Computed values

r2SCAN+rVV10 run on NaBaAsS3 (P21/c) finished: electron effective mass m_n* (density of states) = 1.0 mₑ, N_c at 300 K = 2.6e+19 per cm³, energy of the next conduction band above the lowest one = 0.11 eV, effective mass of holes = 3.1 mₑ, hole DOS mass m_dh = 2.8 mₑ, effective valence band density of states (300 K) = 1.2e+20 per cm³
DFT (r2SCAN) run on orthorhombic Sr₇GeN₆ (#60) finished: electron effective mass m_n* (density of states) = 0.31 mₑ, N_c at 300 K = 4.3e+18 per cm³, energy of the next conduction band above the lowest one = 0.79 eV, effective mass of holes = 7.6 mₑ, hole DOS mass m_dh = 12 mₑ, effective valence band density of states (300 K) = 9.8e+20 per cm³
r2SCAN+rVV10 run on trigonal KBaScCl₆ (#163) finished: electron effective mass m_n* (density of states) = 36 mₑ, N_c at 300 K = 5.5e+21 per cm³, energy of the next conduction band above the lowest one = 0.00 eV, effective mass of holes = 2.9 mₑ, hole DOS mass m_dh = 3.5 mₑ, effective valence band density of states (300 K) = 1.7e+20 per cm³
r2SCAN+rVV10 run on C20H14Cl2 (P21/c) finished: electron effective mass m_n* (density of states) = 4.4 mₑ, N_c at 300 K = 2.3e+20 per cm³, energy of the next conduction band above the lowest one = 0.03 eV, effective mass of holes = 2.3 mₑ, hole DOS mass m_dh = 2.7 mₑ, effective valence band density of states (300 K) = 1.1e+20 per cm³